Calculated properties

C [Fd-3m, cubic], in shear on (111) along [1-10], other stresses relaxed by DFT (r2SCAN) => E_strain at shear strain γ = 1.4% 1.8 meV atom⁻¹, E_strain at shear strain γ = 3.5% 11.3 meV atom⁻¹, E_strain at shear strain γ = 7% 44.9 meV atom⁻¹, E_strain at shear strain γ = 10.5% 100.1 meV atom⁻¹, E_strain at shear strain γ = 14% 175.7 meV atom⁻¹, E_strain at shear strain γ = 17.5% 269.9 meV atom⁻¹
amorphous InGaZnO_x (In/Ga/Zn molar ratio 1/3/2), O atom (of a hydroxyl; neighbours Ga at 1.91 Å (which has 4 O), Zn at 2.02 Å (4 O), In at 2.53 Å (5 O); H at 0.975 Å; 0.98 Å from the defect) at interstitial H (charge +1; as a hydroxyl; nearest metals Ga at 2.4 Å, Zn at 2.5 Å, Ga at 2.9 Å, In at 3.0 Å and In at 3.0 Å) by HSE06 on r²SCAN geometries (remark: such values missed their lab check; a learned potential made the glass; the sign means little, as η is near 1) => ¹⁷O quadrupole coupling constant (C_Q) 6.08 MHz, asymmetry ηQ of the quadrupole coupling tensor 0.93
gaseous Ir(EtCp)(cod), name: (1,5-cyclooctadiene)(ethylcyclopentadienyl)iridium by PBE0-D3(BJ)//ωB97X-D3(BJ) (remark: not checked against measurements) => vertical IE 6.91 eV, adiabatic ionization potential 6.51 eV
one additional C atom incorporated in an amorphous Ru50Ta50 matrix, in one cell, at the most stable site, with nearby atoms Ru 2.17, Ta 2.17, Ru 2.18, Ta 2.20, Ta 2.28, Ta 2.31, Ta 2.37 Å away by DFT (r2SCAN) (remark: a learned potential made the glass) => C vibrational frequency (frozen host, lowest of three modes) 512 cm⁻¹, second-highest of the three vibrational frequencies of C in the frozen host 534 cm⁻¹, ω_max of the three C vibrational modes in the frozen-host approximation 605 cm⁻¹
surface formed by adsorbing HBr on bare MgO(100) at an areal density of 5.7 nm⁻², 1.41 nm² cell by r²SCAN+rVV10 (remark: a rebuilt layer, which a real surface needn't reach) => pre-modification mean Bader charge of surface O that becomes bonded to 1 added H -1.74 e, mean QTAIM (Bader) atomic charge of surface O in the modified surface, 1 added H attached -1.54 e, ⟨d(O–Mg)⟩ of the intact back bonds before modification for surface O bonded to 1 of the added H atoms 2.104 angstrom, mean O–Mg back-bond length after modification, intact back bonds of surface O bonded to 1 added H 2.123 angstrom
gaseous Hf(SiCl3)Cl3, name: trichloro(trichlorosilyl)hafnium by ωB97M-V without VV10//ωB97X-D3(BJ) => dipole moment μ 2.18 D
CaZn5 [P6/mmm], (11-20) top surface, current along [0001], single crystal with fully diffuse surfaces by r²SCAN + a Boltzmann size-effect model (remark: not checked against measurements; its bulk resistivity comes from a calculation that missed its lab check) => thin-film resistivity at 295 K and 5 nm thickness 15.2 uOhm cm, thin-film resistivity at 295 K and 10 nm thickness 12.3 uOhm cm, thin-film resistivity at 295 K and 20 nm thickness 10.7 uOhm cm
a free-standing (111) film of 3 cation layers cut from non-polar orthorhombic (Pbcn) ZrO2, indexed on a 5.0 × 5.6 × 5.2 Å cell, bare by r²SCAN+rVV10 (remark: this method missed its lab check; the Pbcn crystal isn't quite a minimum; the film left that phase as it relaxed, and what it became depends on the search) => relative change in interlayer spacing from the bulk value for cation layers 1 and 2 (layer 1 at the surface, mean of the two faces) -5.7 %
gaseous SbI2, name: antimony diiodide by B2GP-PLYP-D3(BJ)//ωB97X-D3(BJ) (remark: not checked against measurements; a ground state's spin is unsure) => EA (adiabatic) 2.08 eV
Rh(211) with adsorbed H2 by optB88-vdW//rev-vdW-DF2 (remark: the same calculation in rev-vdW-DF2 missed its lab check) => binding energy to the surface (negative if bound) -0.52 eV
anion dissociation (MoOBr⁻ → MoO + Br⁻, gas phase) by ωB97M-V//ωB97X-D3(BJ) (remark: not checked against measurements; a ground state's spin is unsure) => ΔE_diss(0 K) 2.36 eV
HfO2 on (0001) GaN, O atom (bonded to 3 Hf at 2.04 to 2.16 Å; 5.2 Å into the amorphous HfO2 from the interface at the N face (000-1) of GaN) in a stack by hybrid DFT (HSE06) (remark: one small model of the interface) => ground-state intrinsic atomic orbital charge q_IAO of O -0.77 e